Simulation summary

* diamond cubic silicon, Co substitutional, charge 0, spin 1/2, about C3v symmetry, nucleus: Si with 1 Co at 2.31 Å and 3 Si at 2.35 Å, 2.31 Å from the atom with the most spin: PBEsol on HSE06 geometries (remark: not fully relaxed; another electronic state than HSE06's; may be spin-contaminated) net spin on the atom (in its Voronoi cell) 0.134 electrons